- bixbyite In₂O₃, complex formed by a Mo-on-In substitution and an Al-on-In substitution, charge +2, spin 1/2, on the In site with 6 O at a mean 2.18 Å and the In site with 6 O at a mean 2.19 Å, about C1 symmetry, nucleus: Mo with 6 O at 1.81 to 2.24 Å, part of the defect and with the most spin: DD-PBE0 on HSE06 geometries (remark: not checked against measurements) ⁹⁵Mo nuclear quadrupole coupling constant -2.10 MHz
- tetragonal O₃SrTi [I4/mcm], Mo-on-Ti substitution, charge +1, spin 1/2, about C1 symmetry, nucleus: Mo with 6 O at 1.86 to 2.02 Å, part of the defect and with the most spin: DFT-HSE06 (remark: not checked against measurements; some of the distortion may be the host's own) ⁹⁵Mo nuclear quadrupole coupling constant -0.74 MHz, EFG asymmetry parameter η 0.33
- α-Al₂O₃ [R-3c], interstitial Mo, charge +1, spin 1/2, about Ci symmetry, nucleus: Mo with 6 O at 2.12 to 2.14 Å and 2 Al at 2.26 Å, part of the defect and with the most spin: DD-PBE0 on HSE06 geometries (remark: not checked against measurements) ⁹⁵Mo nuclear quadrupole coupling constant -7.08 MHz